We ran optPBE-vdW on the Zr₆CuTe₂ (101̄0) surface (space group #189) (13.1 Å thick film) and found that its work function is 3.77 eV.

When Ag₂AlInSe₄ (space group #5) is calculated with r²SCAN, the energy of mixing from AgInSe2 and AgAlSe2 in the I-42d structure is 0.976 meV/atom.